First-principles data

Crystal	System	Functional	Remark	Quadrupole coupling C_Q of ¹¹⁵In [MHz]	Field-gradient asymmetry η
InGaZnO$_{4}$ (amorphous)	In atom (bonded to 5 O; to 6 O without the defect; 2.47 Å from the defect) at an O vacancy (charge 0; the missing O was bonded to 3 In and 1 Zn; nearest metals Zn at 1.6 Å, In at 2.0 Å, In at 2.3 Å, In at 2.5 Å and Zn at 3.0 Å)	r2SCAN meta-GGA	such values missed their lab check, which had only other elements; a learned potential made the glass	189	0.52